First-principles data

Calculations on substitutional tungsten in C (carbon) [Fd-3m, #227] (neutral, 2 unpaired electrons) with r2SCAN + T-matrix (remark: not checked against measurements; leaves out scattering by the defect's spin or reorientation) yield a resonance frequency for phonon scattering of 4.4 THz.

Calculations on an interstitial O2 molecule in amorphous In-Ga-Zn oxide (In:Ga:Zn = 2:1:1) (at a site beside a void where it rests at charge 0 as a triplet O2 molecule, with O bonded to In at 2.43 Å, and O bonded to no metal, Fermi level at the conduction band minimum, against O2 gas) with r²SCAN (remark: a learned potential made the glass; not checked against measurements, and a related check on crystals missed; without dispersion; one site in one model) yield a defect formation energy E^f[X^q] for q = 0 of 0.80 eV, a defect formation energy E^f[X^q] for q = -1 of 0.19 eV and a defect formation energy E^f[X^q] for q = -2 of 0.02 eV.

With r²SCAN, we obtain for diffusion of interstitial aluminum in TaB₂ (tantalum diboride) [P6/mmm, #191] a magnetic moment of Al in the lowest-energy state of 0.0 μB, a relaxation volume in the lowest-energy state of 22.2 Å^3 and a shortest Al-B distance in the lowest-energy state of 1.98 Å.

With rev-vdW-DF2, we obtain for Ru_Rh in Rh(111) (site depth 2.2 Å) (remark: this method missed its lab check on pure metals) an E_sub (Ru replacing Rh, solid Ru and Rh as references) of -0.08 eV and a solute segregation energy (zero at the corresponding site 4.3 Å deep, negative where this site is more stable) of -0.10 eV.

With rev-vdW-DF2, we obtain for the reaction Mo(acac)* + H* → Mo* + Hacac* on Mo(321) (Hacac: acetylacetone (enol), acac: acetylacetonate) (remark: this method missed its lab check; a much lower path may exist; only an estimate, as no saddle converged) an E_act vs. separately adsorbed reactants of 2.57 eV.

With RPBE on r2SCAN geometries, we obtain for the recoil ejection of Br from the surface of initially bare monoclinic HfO2(-111), then modified (O replaced by 2 Br: 3.1 per nm²) (kick along the outward normal to the Br atom, which has 1 Br-Hf bond to the surface and is outermost, 1.31 nm² cell at 0 K) (remark: not checked against measurements) an energy to remove a neutral Br atom to infinity without relaxation of 4.31 eV.

With PBE0-D3(BJ)//ωB97X-D3(BJ), we obtain for gaseous Zr(OMe)4(OH2) (name: aquatetramethoxozirconium) (remark: not checked against measurements) a vertical ionization energy of 8.95 eV and an IE_ad of 8.14 eV.

Calculations on the reaction Ru(C5H5)* + H2 → RuH* + CpH on hydroxylated monoclinic ZrO2(-111), with 4.5 bridging OH per nm², carrying the product of O-H* + RuCp2 → O-Ru(C5H5)* + CpH (1.33 nm² cell, gas at 10 Pa) with transition-state theory on HSE06-D3(BJ)//r2SCAN+rVV10 (remark: not checked against measurements; a lower path may exist; the precursor's own reaction is doubtful; the product can fall back, so it assumes a further step that takes 1 s; with estimated vibrations) yield a base-10 logarithm of the per-site net rate in s⁻¹ at 150 °C, assuming no competing reactions of -22.7, a base-10 logarithm of the per-site net rate in s⁻¹ at 250 °C, assuming no competing reactions of -17.8, a base-10 logarithm of the per-site net rate in s⁻¹ at 350 °C, assuming no competing reactions of -14.6 and a base-10 logarithm of the per-site net rate in s⁻¹ at 450 °C, assuming no competing reactions of -13.7.